Computed values

We ran PBEsol+DMFT on the (110) surface of L10 CoNi (P4/mmm) (5.1 Å film) and found that its largest long-lived d-shell local moment in the paramagnetic state is 1.694 Bohr magnetons and its maximum equal-time d-shell moment is 1.893 Bohr magnetons.

We ran PBEsol+DMFT on a neutral Pt-site vacancy (next to 4 Ni and 8 Pt) in tetragonal Pt4NiAu (P4/mmm) (24-atom cell) and found that its largest long-lived d-shell local moment in the paramagnetic state is 0.363 Bohr magnetons and its maximum equal-time d-shell moment is 1.035 Bohr magnetons.